{"formula": "adsorbate-free Ru(0001)", "case": "surface Ru atom (bonded to 9 Ru, and to Al of the adsorbate; level with the adsorbate-free surface's top heavy atom) beside the adsorbed product of the step AlMe3 → AlMe2* + Me*, coverage 0.99 per nm²", "xc": "r2SCAN on r2SCAN+rVV10 geometries", "remark": "the product may have lower forms", "atoms-in-molecules (AIM) charge on Ru in the ground state [e]": -0.50, "Bader charge on Ru in the core-hole state, including the charge of the hole [e]": -0.71}